DFT results

PBEsol gives MgZnO₂ (space group Cmmm, no. 65) a volume of 12.4 Å³ per atom.
PET-OMAD-S (machine-learned potential) gives MgZr₃Si₄ (space group Imm2, no. 44) a volume of 17.4 Å³ per atom.
MACE-MPA-0 (machine-learned potential) predicts that CsCl-type RuSi (space group Pm-3m) has a volume of 12.6 Å³ per atom.
PBE predicts that Na₂CoRuO₄ (space group C2/m, no. 12) has a volume of 10.8 Å³ per atom.